formula	system	functional	remark	E_ads − E_ads(clean surface), positive if weaker [eV]
COOH adsorbed on a Ru(0001) slab already carrying 1.3 chd per nm²	1.59 nm² cell, chd: 1,3-cyclohexadiene	RPBE//rev-vdW-DF2	the same calculation in rev-vdW-DF2 missed its lab check on clean surfaces; the search may have missed a lower arrangement of the layer; the clean surface's cell may differ in width	0.14
MoCl4 adsorbed on Mo(110) precovered with 10.7 NH per nm²	1.12 nm² cell	r²SCAN+rVV10//rev-vdW-DF2	the same calculation in rev-vdW-DF2 missed its lab check on clean surfaces; an adsorbed state may be short-lived; it may split as it lands	2.83